compound, space group, case, theory, remark, result
In₂Hg₂Sr, I4/mmm, -, DFT-r2SCAN, -, D(E) averaged from about 0.4 eV below to about 0.4 eV above EF 0.378 states/eV per atom
Li2Sb, P31c, "Cd substituting for Li (13-fold site), 1 in 36", vdW-DF, -, substitution energy E_sub 0.7 eV
Co₃Ru₃WTi, P4̄m2, "neutral Ru on the Ti site (Ru_Ti), 32 atoms/cell", DFT-PBEsol, -, D(E) averaged from about 0.4 eV below to about 0.4 eV above EF 1.044 states/eV per atom
Y9In3N2, P-3m1, "O substituting for N, 1 in 4", DFT-HSE06, -, D(E) averaged from about 0.4 eV below to about 0.4 eV above EF 0.649 states/eV per atom
MnFe2Co2, P3m1, "Al substituting for Co (site 4 of 4), 6.25% Al", PBEsol+DMFT, -, highest long-lived on-site d-electron moment in the paramagnetic (PM) phase 0.787 μB; largest instantaneous d-shell magnetic moment 2.158 μB
TiRbSe₂, C2/c, "(001) face, 8.3 Å thick film", HSE03, -, magnetic moment 0.2 μ_B/atom
RbNaCuP, P21/m, -, MACE-MPA-0 (machine-learned potential), -, formation enthalpy -0.3 eV per atom
monoclinic IrBaO₃, C2/m, "Ir-site Pb (Pb_Ir) (site 4 of 4), 1 out of 6", DFT (LDA), doubtful: the smearing may have much effect on the result, total spin moment per cell 0.000 μB; maximum site-projected spin moment 0.001 μB
Ag₃AsS₄, Pmn2₁, "As-site Bi (Bi_As), 1 out of 4", DFT-PBEsol, -, calculated widest DOS gap near the Fermi level EF 0.905 eV; calculated energy gap between occupied and unoccupied states 0.000 eV
Hf₂Ti₃C₂N₃, R3̄m, "Hf-site Sn (Sn_Hf), 1 out of 8", r2SCAN+SOC, -, D(E) averaged from about 0.4 eV below to about 0.4 eV above EF 0.330 states/eV per atom
Au₃Ba₄, P1̄, -, DFT-PBEsol, -, D(E) averaged from about 0.4 eV below to about 0.4 eV above EF 0.675 states/eV per atom
tetragonal TiMg₂O₄, -, "Ti-site Te (Te_Ti), 1 out of 4", DFT-HSE06, -, lattice constant a 6.027 Å; c 8.537 Å; average bond length at the dopant site (6 nearest neighbors) 2.146 Å; relative change in mean atomic volume 3.736 %
H2P2ZrO6, P-3, -, DFT-r2SCAN, doubtful, hole conductivity effective mass (directional harmonic mean) 3.080 m_e
In₂Ir₂La, I4/mmm, "(100) face, 6.4 Å thick film", r2SCAN+SOC, -, work function φ 4.1 eV
AlNaSe₂, I4̄2d, -, EV93, -, ⟨ε∞⟩ 4.412; isotropically averaged refractive index n(λ → ∞) 2.100; linear birefringence (e-ray index minus o-ray index) -0.026
Al₃Ca₂Se₆, C2/m, -, DFT-PBEsol, -, formation enthalpy -1.1 eV per atom
4Ha-TaSe₂, -, "Se-site I (I_Se) (site 1 of 4), 1 out of 24", r2SCAN+D3(BJ), -, D(E) averaged from about 0.4 eV below to about 0.4 eV above EF 0.615 states/eV per atom
Pd₂MgCaSi₂, P3̄m1, "Pd-site Zn (Zn_Pd), 1 out of 18", MACE-MPA-0 (machine-learned potential), -, substitution energy E_sub 1.1 eV
CsK2Cl3, Immm, "(010) surface, 13.1 Å film", vdW-DF-C09, doubtful: it includes the strain energy of another functional's geometry, γ_surf 0.2 J/m²
B₂NP, P4̄m2, "(100) face, 10.1 Å thick film", DFT-r2SCAN, -, electron affinity (EA) 4.8 eV
Ag₂SrTe₂, C2/c, "(110) face, 9.7 Å thick film", DFT-HSE06, -, nearest-neighbor distance averaged over all atoms 2.832 Å; slab thickness d between the centres of the outermost atoms 7.895 Å; shortest interatomic distance 2.620 Å
Sn₂Se₃, R3̄c, "(0001) face, 9.7 Å thick film", vdW-DF-cx, doubtful: it includes the strain energy of another functional's geometry, γ_surf 0.3 J/m²
AlPtLa, Pnma, "(001) face, 11.7 Å thick film", DFT-PBEsol, -, work function φ 2.8 eV
hexagonal LaH3O3, P63/m, "neutral H interstitial, 28-atom cell", DFT-PBEsol, -, calculated widest DOS gap near the Fermi level EF 2.839 eV; calculated energy gap between occupied and unoccupied states 0.183 eV
Cs5AuAs2, R-3m, -, DFT-HSE06, -, "stiffness matrix element C44 3.38 GPa; Poisson's ratio (Hill) 0.333; aggregate compressional wave velocity VP 2.142 km/s; speed of sound (shear waves, polycrystal) 1.072 km/s; Debye characteristic temperature from elastic data 104.0 K"
thortveitite-type Mn₂As₂O₇, -, "(110) face, 15.7 Å thick film", r2SCAN+rVV10, not the ground state; doubtful: the result may have an error that comes from the set-up or the analysis, maximum site-projected spin moment 4.409 μB
InBSb₂, P3m1, "(112̄0) face, 4.0 Å thick film", DFT-PBEsol, -, ionisation energy 4.9 eV
SnIn₂SrO₆, R3, "neutral In vacancy (V_In) (site 2 of 2), 40 atoms/cell", DFT-HSE06, -, calculated widest DOS gap near the Fermi level EF 2.123 eV; calculated energy gap between occupied and unoccupied states 0.374 eV; total spin moment per cell 3 μB; maximum site-projected spin moment 0.392 μB
MgCdZn2Te4, P3m1, "Se substituting for Te (next to 4 Zn), 1 in 16", r2SCAN+D4, -, substitution energy E_sub -0.3 eV
Zn₂RhLa₆, P6̄2m, -, r2SCAN+SOC, -, D(E) averaged from about 0.4 eV below to about 0.4 eV above EF 1.197 states/eV per atom
AuPd₆Pt, P4/mmm, "Pt-site Ni (Ni_Pt), 1 out of 4", DFT-r2SCAN, -, substitution energy E_sub -0.1 eV
Ga₄Pd₃Pt, R3, "Ga-site In (In_Ga) (next to 6 Ga, 6 Pd and 1 Pt), 1 out of 16", DFT-HSE06, -, substitution energy E_sub 0.5 eV